Simulation summary

Crystal & Space group & System & Theory & E$_{vac}$ − E$_{CBM}$ [eV] \\
\hline
HPbOI & C2/m & free-standing 2D crystal, 3 layers & HISS & 3.35 \\